Simulation summary

Compound & Case & Method & Dipole moment change Δμ$_{z}$ per cell (z pointing out of the surface, after minus before the step, any volatile product removed) [e Å] \\
\hline
Si(111), with one H on each top Si atom & etch step (*Si)SiI3 + HF(g) + H2O(g) → *SiH + H2O(g) + SiI3F(g) (HF breaking the last Si-Si back bond, with H2O as the proton's relay), 1.15 nm² cell & r2SCAN+rVV10 & 0.14 \\